Computed values

Q: What does transition-state theory on rev-vdW-DF2//r2SCAN+rVV10 give for the reaction HfCl4 → HfCl3* + Cl* (opening one of the surface's Si-O bonds) on α-cristobalite SiO2(101) surface with 4.9 Cl atoms per nm² (in-plane cell area 1.63 nm², pressure of the gas 10 Pa) (remark: this method missed its lab check on sticking probabilities)?
A: The Arrhenius activation energy of the surface reaction starting from the adsorbed state at 250 °C is 2.43 eV, the log10 of the first-order rate constant for reaction of the adsorbed species, in s⁻¹, at 250 °C is -11.8, the log10 of the rate constant of the reverse reaction in s⁻¹ at 250 °C is 7.0 and the base-10 logarithm of the per-site forward rate in s⁻¹ at 250 °C, assuming no reverse reaction is -22.5.

Q: What does transition-state theory on rev-vdW-DF2//r2SCAN+rVV10 give for the reaction Hf(NEtMe)4 → C12H31HfN4* + H* (by C-H scission; Hf(NEtMe)4 = tetrakis(ethylmethylamido)hafnium) at a full inhibitor layer of butanethiol (bound by BuSH → C4H9* + S* + ½ H2; 2.7 per nm²), less one molecule per cell, on bare tungsten(110) (in-plane cell area 1.48 nm², pressure of the gas 10 Pa) (remark: not checked against measurements; with estimated vibrations)?
A: The Arrhenius activation energy of the surface reaction starting from the adsorbed state at 250 °C is 0.25 eV, the log10 of the first-order rate constant for reaction of the adsorbed species, in s⁻¹, at 250 °C is 7.0 and the log10 γ (γ = reaction probability per collision) at 250 °C is -4.4.

Task: estimate the transition-state theory on rev-vdW-DF2//r2SCAN+rVV10 result for the reaction [C5H8O2]H* + RuO4 → [C5H8O2]ORuO2(OH)* at a full inhibitor layer of pivalic acid (bound by tBuCOOH + NH2* → C5H9O2* + NH3; 3.4 per nm²), less one molecule per cell, on amorphous Si3N4 with 4.3 NH2 and 4.3 NH per nm² (1.16 nm² cell, gas at 10 Pa) (remark: not checked against measurements; an unconfirmed saddle; its edge-sharing tetrahedra may be unusually reactive; one patch of a glass that a learned potential made; the slab has a lower form; with estimated vibrations).
Answer: Arrhenius activation energy of the surface reaction starting from the adsorbed state at 250 °C 1.12 eV, log10 of the first-order rate constant for reaction of the adsorbed species, in s⁻¹, at 250 °C 1.0, log10 of the rate constant of the reverse reaction in s⁻¹ at 250 °C -2.4 and log10 γ (γ = reaction probability per collision) at 250 °C -9.8

Task: estimate the transition-state theory on rev-vdW-DF2//r2SCAN+rVV10 result for the reaction MoO2Cl2 → MoOCl2* + O* at a full inhibitor layer of ethanol (bound by EtOH → C2H5O* + ½ H2; 5.7 per nm²), less one molecule per cell, on bare ruthenium(0001) (in-plane cell area 1.57 nm², pressure of the gas 10 Pa) (remark: not checked against measurements; from a constrained structure, not a true saddle; its electronic state is in doubt; the adsorbed precursor is ionized, so this holds only at about one per cell; the inhibitors move aside, over an unknown barrier; the rate leaves out the wait in a deeper state, so may be far too fast; the top may be a constrained point on the way into the layer; with estimated vibrations).
Answer: Arrhenius activation energy of the surface reaction starting from the adsorbed state at 400 °C 0.08 eV and log10 of the first-order rate constant for reaction of the adsorbed species, in s⁻¹, at 400 °C 11.6